First-principles data

rMS-RPBEl gives AlInGa2N2As2 in No. 6 a near-Fermi-level density of states (DOS, window half-width ≈ 0.4 eV) of 0.038 states/eV per atom.
r2SCAN-L gives La6Sb2Se3S in C2 a near-Fermi-level density of states (DOS, window half-width ≈ 0.4 eV) of 0.551 states/eV per atom.